DFT results

crystal; symmetry; observed; method; mean electron effective mass [m_e]
Sr2TeCl2; Ibam, No. 72; -; PBE; 0.44
cubic SnBaO3; -; SnBaO3 (cubic perovskite, Pm-3m): electron mass 0.36 m_e (film, 7.6e+20 carriers per cm³, degenerate n-type); r2SCAN; 0.19